O3 adsorbed on bare Co(0001), coverage 1.19 per nm², intact by r2SCAN+rVV10 (remark: at best metastable, as a reacted form is lower in r2SCAN+rVV10) -> min. d(O–Co), adsorbate O to surface Co 1.82 Å, largest change in d(O–O) from the free to the adsorbed molecule 0.136 Å